Calculated properties

crystal, space group, system, method, result, experiment
AlMg8, #139, -, PBEsol, computed E_gap 0.00 eV, -
InZn2Nb, #123, -, PBEsol, volumetric mass density 8.598 g/cm3; mean distance to the closest neighbouring atom 2.841 angstrom; unit-cell edge length a 4.050 angstrom; lattice constant c 3.986 angstrom; avg. NN distance at the In site (12 neighbors) 2.849 angstrom, -
PtCoTi6, #139, under biaxial strain of +2% in the (001) plane, MACE-MPA-0 (machine-learned potential), total energy per atom referenced to zero strain 4.982 meV/atom; average in-plane stress (σxx + σyy)/2 (tensile > 0) 2.633 GPa, -
TlMoOCl4, #5, +2% [001] uniaxial strain, r²SCAN+rVV10, longest center-to-vertex distance in the O coordination polyhedron 1.697 angstrom; mean transverse strain ε_trans -0.667 %, -
Pd3RuGe4, #6, under biaxial strain of +1% in the (001) plane, PBEsol, D(E) averaged from about 0.2 eV below to about 0.2 eV above EF 0.367 states/eV per atom; total energy per atom referenced to zero strain 2.009 meV/atom; average in-plane stress (σxx + σyy)/2 (tensile > 0) 2.097 GPa, -
CuNb8, #139, -, SevenNet-0 (machine-learned potential), frequency of the lowest Γ-point optical mode (negative values denote imaginary frequencies) 63.77 cm^-1, -
HfCrCN, #14, -, r²SCAN+rVV10, D(E) averaged from about 0.4 eV below to about 0.4 eV above EF 0.217 states/eV per atom; spin polarization near EF 51.77 %; maximum local spin moment 2.495 μ_B, -
IrAsTe, #29, -, TASK, effective mass of electrons 0.91 m0, -
HgO, #160, at the lattice parameters of CdO, PBEsol, R(589 nm) 24.51 %; refractive index at a wavelength of 589 nm 2.586; imaginary refractive index (589 nm) 0.918; refractive index at a wavelength of 193 nm 1.957; imaginary refractive index (193 nm) 0.410, "unstrained HgO (montroydite, Pnma): refractive index = 2.5 (at 589 nm)"
Ga2In4P5As, #156, -, HSE06, volume per atom 24.4 Å³/atom, -
NbCo3Si4, R3, -, PET-OMat-S (machine-learned potential), bulk modulus B0 164 GPa, -
Nb3Sb2, #166, -, PBEsol, D(E) averaged from about 0.2 eV below to about 0.2 eV above EF 0.690 states/eV per atom, -